We ran r2SCAN+rVV10 on the polar o-phase of Hf<sub>0.5</sub>Zr<sub>0.5</sub>O<sub>2</sub> (Pca2₁) (clamped to the polar phase's (101) plane at 0% biaxial strain, in its own lowest orientation, one quasi-random Hf16Zr16O64 cell) and found that its average Bader charge per Hf atom is 2.73 e, its average Bader charge per Zr atom is 2.69 e and its average Bader charge per O atom is -1.36 e.
We ran r2SCAN+rVV10 on monoclinic Hf<sub>0.5</sub>Zr<sub>0.5</sub>O<sub>2</sub>, space group P21/c, doped with gallium (12.5% of cation sites) and containing 3.12% compensating oxygen vacancies (clamped to the polar phase's (111) plane at 0% biaxial strain, in its own lowest orientation, one quasi-random Hf14Zr14Ga4O62 cell) (remark: the monoclinic phase is strongly distorted) and found that its average Bader charge per Hf atom is 2.73 e.